DFT (r2SCAN) predicts that SrZn2Sn2 in P2_1/m has a volume of 24.3 Å³ per atom.

r2SCAN+U predicts that Ni2Fe5RuO12 in R32 has a volume of 10.2 Å³ per atom.

DFT (r2SCAN) predicts that BaPtSn in P2_13 has a magnetic moment of 0.00 μB per atom.

r2SCAN with independent particles and HSE06's gap, where absorption reaches 1 per μm gives BaTa2O6 (barium metatantalate) in P-31m (gap: HSE06, wavelength: 589, thickness: 500) (remark: by direct transitions alone, 0.26 eV above the indirect gap) a photon energy at which absorption reaches 1 per μm of 6.23 eV.